Computed values

Within r²SCAN+rVV10, the reaction Sn-O-H* + TiCl4 → Sn-O-TiCl3* + HCl (next cycle's ligand exchange; following O-H* + SnCl4 → O-SnCl3* + HCl and then O-SnCl3* + H2O → O-SnCl2(OH)* + HCl and then O-SnCl2(OH)* + H2O → O-SnCl(OH)2* + HCl and then O-SnCl(OH)2* + H2O → O-Sn(OH)3* + HCl; the grafted Sn is bonded to one O and one OH of the surface) on α-cristobalite SiO2(101) with 4.9 single silanols per nm² (1.63 nm² cell) (remark: the starting surface has a lower form) is found to have an E_HOMO (slab, vs. vacuum, before reaction) of -7.86 eV, a vacuum-referenced LUMO level of the slab prior to the reaction of -2.91 eV and a change in outward dipole moment per cell from the initial surface to the transition state of -0.32 e Å.